Compound & Space group & System & Theory & Remark & Result \\
\hline
ZrTiPtS6 & P3m1 & - & HSE06+D3(BJ) & - & computed band gap 0.6 eV \\
monoclinic Sr3Al2As3P & C2 & -1.2% uniaxial strain parallel to [100] & PET-OMat-S (machine-learned potential) & without LO-TO splitting & highest zone-center phonon frequency 376 cm⁻¹ \\
trigonal TiCrSi3C5 & P3m1 & - & DFT (PBEsol) & - & elastic constant C44 48.22 GPa; largest spin moment on one atom 1.681 μB; Poisson's ratio (Hill average) 0.312; longitudinal speed of sound in a polycrystal 9.266 km/s; transverse speed of sound in a polycrystal 4.845 km/s; elastic Debye temperature 726.1 K \\
cubic K2SnH6 & Fm-3m & - & DFT (r2SCAN) & - & computed smallest direct gap 2.084 eV \\